First-principles data

Calculations on Y8PtAs3Te4 (R-3m) with r²SCAN+rVV10 yield a μ_0M_s of 0.042 T and a spin polarization of the density of states at the Fermi level of -24 %.
Measurements on RuSi (cubic) find a density of 8.246 g/cm³. Calculations on ruthenium monosilicide (C2/m) with r2SCAN yield a rigidity modulus of 121 GPa, a modulus of elasticity of 313 GPa, a Poisson ratio of 0.30, a density of 8.45 g/cm^3, a B of 257 GPa and an elastic anisotropy index Aᵁ of 0.34.
Calculations on Sr5Zn4 (C2/m) with r2SCAN yield a closest Zn–Zn contact distance of 2.60 Å and a shortest Sr–Zn bond length of 3.33 Å.
With r2SCAN, we obtain for YSc2Ir3 (P4/mmm) a calculated band gap of 0.00 eV.
Calculations on CsGdZnTe2Se (Cmcm) with r²SCAN+rVV10 yield a shortest Zn–Se bond length of 2.60 Å, a shortest Zn–Te bond length of 2.62 Å, a shortest Gd–Se bond length of 2.92 Å and a shortest Cs–Se bond length of 3.71 Å.
Calculations on Sn3VBr8 (R-3m) with r²SCAN+U+rVV10 yield an energy above the ground-state hull of 57 meV/atom, a density of 4.50 g/cm^3 and a ΔH_f (incl. SOC) of -0.859 eV per atom.
Calculations on CaNiPd (Imma) with r2SCAN yield an imaginary dielectric function ε_2 (interband only) at 0.5 eV of 54, an imaginary dielectric function ε_2 (interband only) at 0.75 eV of 47, an imaginary dielectric function ε_2 (interband only) at 1 eV of 42, an imaginary dielectric function ε_2 (interband only) at 1.25 eV of 30, an imaginary dielectric function ε_2 (interband only) at 1.5 eV of 24 and an imaginary dielectric function ε_2 (interband only) at 2 eV of 16.
With r2SCAN, we obtain for Y5MgPd6 (Immm) an unscreened Drude plasma energy of 4.64 eV, a minimum Drude plasma frequency over polarization directions of 4.31 eV, a lowest plasmon energy ħω_pl of 11.29 eV, a LSPR quality factor −ε′/ε″ (λ = 633 nm) of 1.2, an absorptance averaged over the solar spectrum in the opaque limit of 35 % and a visible light transmission (VLT) through a 10 nm film of 54 %.
With r2SCAN, we obtain for Zr4AuZn (P4/mmm) an average volume per atom of 20.7 Å3/atom.
With r2SCAN, we obtain for Ni12AlAs3 (P4/mmm) a width of the hyperbolic region of 0.00 eV and an average interband dielectric loss factor ε″ over the 800–2500 nm band of 47.
With r2SCAN, we obtain for Ba8Sr3CaW4O24 (P-1) a conduction-band effective mass of 0.91 m0.
Calculations on Sr6PdZn5 (Cmmm) with r2SCAN yield an average net Bader charge per Sr atom of 1.24 e, an average net Bader charge per Pd atom of -1.63 e and an average net Bader charge per Zn atom of -1.16 e.
With r2SCAN, we obtain for ScHfCu4 (F-43m) a ⟨V_Bader⟩(Sc) of 11.0 Å^3, a ⟨V_Bader⟩(Hf) of 15.9 Å^3 and a ⟨V_Bader⟩(Cu) of 15.3 Å^3.
Calculations on La2Pt5Cu5 (Pmmm) with r2SCAN yield a rigidity modulus of 65.6 GPa, a modulus of elasticity of 173 GPa, a Poisson ratio of 0.32, a density of 12.8 g/cm^3, a B of 158 GPa and an elastic anisotropy index Aᵁ of 0.10.
Calculations on Na2Hg2IrO6 (C2/m) with r2SCAN yield an energy above the ground-state hull of 26 meV/atom, a cohesive energy per atom of 3.41 eV per atom, a density of 7.26 g/cm^3 and a ΔH_f (incl. SOC) of -0.943 eV per atom.
With r2SCAN, we obtain for Pd3GeBi2 (Cmc21) an average volume per atom of 20.3 Å3/atom.